* otherwise H-terminated Si(001)-(2×1) with rebonded SB steps, reaction SiH3CH3(g) → SiH3* + CH3* (dissociative adsorption) at two neighbouring rebonded atoms at a step's foot (bare Si and bare Si), 4.73 nm² cell: transition-state theory on RPBE//r²SCAN+rVV10 (remark: r2SCAN+rVV10 missed its lab check on barriers) lg(r/s⁻¹) per free surface site, gas → TS, 1 Torr, 400 °C -7.1, lg(r/s⁻¹) per free surface site, gas → TS, 1 Torr, 600 °C -5.0, lg(r/s⁻¹) per free surface site, gas → TS, 1 Torr, 800 °C -3.7, lg(r/s⁻¹) per free surface site, gas → TS, 1 Torr, 1000 °C -2.8